Formula; Space group; Method; Shear modulus (Hill average) [GPa]; Young's modulus (Hill average) [GPa]; Elastic constant C11 [GPa]; Elastic constant C12 [GPa]; Elastic constant C13 [GPa]; Elastic constant C33 [GPa]
Ag2La2SiSn; P3m1; PET-OMat-S (machine-learned potential); 33.00; 84.51; 124.2; 54.48; 46.18; 67.67